r2SCAN meta-GGA predicts that Sb₅Sc₄Ti (I4/mmm) has a ΔEf of -0.96 eV per atom.